DFT results

InGaZnO$_{4}$ in a low-density amorphous state at 4.75 g/cm³, In atom (bonded to 5 O at 2.09 to 2.13 Å), defect-free, melt-quenched sample 3 by DFT-r2SCAN (remark: such values missed their lab check, which had only other elements; a learned potential made the glass) → quadrupole coupling constant C_Q of ¹¹⁵In 175 MHz, η$_{Q}$ 0.31